First-principles data

Crystal	Space group	System	experimental value	Method	Result
CuHf2O5	P212121	-	-	r²SCAN	theoretical density 8.59 g/cm3; energy above the convex hull of competing phases 130 meV/atom; cohesive energy E<sub>c</sub> 6.77 eV/atom
trigonal ScPdTe<sub>3</sub>	P3	NM calculation	-	r2SCAN+rVV10	theoretical density 6.67 g/cm3; cohesive energy E<sub>c</sub> 4.11 eV/atom; D(E<sub>F</sub>) 0.309 per eV per atom
PO	P-1	-	-	r2SCAN+rVV10	theoretical density 2.65 g/cm3; energy above the convex hull of competing phases 33 meV/atom; cohesive energy E<sub>c</sub> 4.68 eV/atom
trigonal Bi<sub>3</sub>Cu	P-3	-	-	r2SCAN+rVV10	theoretical density 9.79 g/cm3; energy above the convex hull of competing phases 84 meV/atom; cohesive energy E<sub>c</sub> 2.86 eV/atom; D(E<sub>F</sub>) 0.22 per eV per atom
orthorhombic AlHTe	P2<sub>1</sub>2<sub>1</sub>2<sub>1</sub>	-	-	r2SCAN+rVV10	theoretical density 4.26 g/cm3; energy above the convex hull of competing phases 29 meV/atom; cohesive energy E<sub>c</sub> 3.16 eV/atom
orthorhombic RuO<sub>3</sub>	Imma	-	-	r2SCAN+rVV10	theoretical density 4.72 g/cm3; cohesive energy E<sub>c</sub> 4.68 eV/atom
triclinic NbAsS<sub>5</sub>	P-1	-	-	r2SCAN+rVV10	theoretical density 3.31 g/cm3; energy above the convex hull of competing phases 23 meV/atom; cohesive energy E<sub>c</sub> 4.20 eV/atom
hexagonal RuNi<sub>3</sub>Sb<sub>3</sub>	P6<sub>3</sub>/mmc	-	-	r2SCAN+rVV10	theoretical density 9.01 g/cm3; energy above the convex hull of competing phases 288 meV/atom; cohesive energy E<sub>c</sub> 4.20 eV/atom; D(E<sub>F</sub>) 0.45 per eV per atom
ε-Fe<sub>2</sub>N	P-31m	-	Fe2N (phase not stated): density = 7.08 g/cm³ (X-ray density)	r²SCAN	theoretical density 6.90 g/cm3; energy above the convex hull of competing phases 108 meV/atom; cohesive energy E<sub>c</sub> 4.71 eV/atom; D(E<sub>F</sub>) 0.47 per eV per atom
cubic AlCo<sub>4</sub>Mn<sub>3</sub>	Im-3m	-	-	r²SCAN	theoretical density 7.79 g/cm3; energy above the convex hull of competing phases 41 meV/atom; cohesive energy E<sub>c</sub> 4.26 eV/atom; D(E<sub>F</sub>) 0.51 per eV per atom
hexagonal PtTi<sub>3</sub>P<sub>2</sub>	P-6m2	-	-	r2SCAN+rVV10	theoretical density 6.94 g/cm3; energy above the convex hull of competing phases 226 meV/atom; cohesive energy E<sub>c</sub> 5.67 eV/atom; D(E<sub>F</sub>) 0.65 per eV per atom
triclinic AuNi<sub>2</sub>	P-1	-	-	r²SCAN	theoretical density 13.23 g/cm3; energy above the convex hull of competing phases 81 meV/atom; cohesive energy E<sub>c</sub> 4.16 eV/atom; D(E<sub>F</sub>) 0.65 per eV per atom